bare anatase TiO2(101), reaction SiMe3(NMe2) → SiMe3* + NMe2* (dissociative adsorption), 1.16 nm² cell by HSE06-D3(BJ)//r2SCAN+rVV10 (remark: not checked against measurements) → adsorption energy of the reactant before it reacts (negative values mean binding) -1.38 eV, energy change on going from the separated reactants to the product -1.44 eV
mixed OH- and H-terminated Ge(100)-(2×1), one of each on every dimer, OH all on one side of the dimer row, reaction O-H* + BCl3 → O-BCl2* + HCl (first ligand exchange), 1.28 nm² surface cell by ωB97M-V//r2SCAN+rVV10 with a CCSD(T) cluster correction (remark: not checked against measurements) → adsorption energy of the reactant before it reacts (negative values mean binding) -1.49 eV, E(separated products) − E(separated reactants) -0.88 eV, reaction energy from separated reactants to adsorbed products, before desorption -1.16 eV, product desorption energy 0.27 eV
clean AlN(000-1)-2×2 with Al adatoms, reaction H2O(g) → OH* + H* (dissociative adsorption; OH goes to the Al adatom and H to the N rest atom) at an adatom and the nearest rest atom (bare Al and bare N), 1.00 nm² cell by r2SCAN+rVV10 (remark: not checked against measurements) → adsorption energy of the reactant before it reacts (negative values mean binding) -1.51 eV, energy change on going from the separated reactants to the product -3.79 eV
Si0.5Ge0.5(100)(2×1) with one H per dimer atom, etch step (*Ge)2(*SiH)GeH + Cl2(g) → (*Ge)2GeHCl + *SiHCl (Cl2 breaking the Ge-Si dimer bond), 1.22 nm² surface cell by r2SCAN+rVV10 (remark: not checked against measurements; one random arrangement of the alloy) → ΔE_ads before reaction (negative if bound) -0.25 eV, energy change from the separated reactants to the product -3.28 eV